First-principles data

Crystal	Case	Functional	Remark	Result
GaSb (space group F-43m) doped with C to 1.1×10²¹ cm⁻³ (6.25% substitution of Sb)	without spin-orbit coupling, r2SCAN+rVV10 cell size and shape kept as before doping, periodically spaced neutral dopants	LAK on r2SCAN geometries	the same calculation in HSE06 missed its lab check	energy upshift ΔE of the fundamental absorption edge 0.159 eV; hole conductivity effective mass 0.376 m0; plasma energy Ep without background dielectric screening 2.01 eV
heavily doped InSb (F-43m) with 1.56% substitution of Sb by Ge ([Ge] = 2.3×10²⁰ cm⁻³)	without spin-orbit coupling, r2SCAN+rVV10 cell size and shape kept as before doping, periodically spaced neutral dopants	TASK on r2SCAN geometries	the same calculation in HSE06 missed its lab check	Burstein–Moss shift ΔEBM (undoped host, rigid bands, same hole concentration) 0.271 eV; hole optical mass from rigid-band filling of the pure host to the same carrier concentration 0.352 m0; ħω_p (unscreened, undoped host in the RBA, equal hole density) 0.939 eV
heavily doped InSb (F-43m) with 6.25% substitution of In by Si ([Si] = 9.0×10²⁰ cm⁻³)	without spin-orbit coupling, r2SCAN+rVV10 cell size and shape kept as before doping, periodically spaced neutral dopants	DFT (r2SCAN)	the same calculation in HSE06 missed its lab check	BM shift (undoped host, RBA, same electron density n) 1.156 eV; rigid-band electron optical effective mass of the undoped host at equal carrier density 0.205 m0; unscreened free-carrier plasma energy from rigid filling of the undoped host's conduction bands to the same electron concentration 2.46 eV
ZnS in the cubic F-43m structure with 6.25% of the Zn atoms replaced by Al (1.6×10²¹ cm⁻³)	periodic neutral impurities, r2SCAN lattice of the undoped host, spin-orbit coupling neglected	HSE06 on r2SCAN geometries	this method missed its lab check; the sampled k-points may miss some valleys	blue shift of the absorption edge of the undoped host at the same electron concentration in jellium 1.252 eV; Drude effective mass of the pure host with as many conduction electrons on a homogeneous positive background 0.462 m0; Drude plasma frequency of the pristine host with the same electron concentration and a uniform compensating background 2.18 eV